DFT results

crystal	functional	theoretical density [g/cc]	E_hull (compound itself excluded from the hull) [meV/atom]	cohesive energy of the solid [eV atom⁻¹]
sulvanite-type Cu3NbTe4	r2SCAN+rVV10	6.40	-77	3.98